Computed values

When germanium-site zinc ($\mathrm{Zn_{Ge}}$) in nickel germanide Ni$_2$Ge (space group P6$_3$/mmc, #194) (1 in 12) is calculated with r2SCAN meta-GGA, the a-axis length is 3.982 Å, the unit cell dimension c is 5.018 Å, the ⟨d⟩ from the doped site to its 11 NNs is 2.534 Å and the per-atom volume change ΔV/V$_0$ is -0.182 %. When carbon-site boron ($\mathrm{B_{C}}$) (site 2 of 4) in tantalum niobium molybdenum carbide Ta$_2$Nb$_4$MoC$_7$ (space group R-3m, #166) (4.76% B) is calculated with r2SCAN meta-GGA, the a-axis length is 3.159 Å, the unit cell dimension c is 54.08 Å, the ⟨d⟩ from the doped site to its 6 NNs is 2.250 Å and the per-atom volume change ΔV/V$_0$ is 0.410 %.